{"compound": "Hg2Zn2SeSTe2", "space_group": "Pm, no. 6", "method": "HSE06", "remark": "doubtful: it includes the strain energy of another functional's geometry", "enthalpy of mixing ΔH_mix from the R3m end members HgZnSTe and HgZnSeTe [meV/atom]": 0.207}